{"formula": "gas-phase silylation reaction MoO₂Cl₂ + Si₂Cl₆ → MoO₂(SiCl₃)Cl + SiCl₄", "xc": "ωB97X-D3(BJ)", "interatomic distance R(Si-Cl) of the newly created bond in the second product [Å]": 2.02, "Si–Cl Mayer bond order in the second product (new bond)": 1.25, "Hirshfeld charge at the Si center of the second product [e]": 0.34}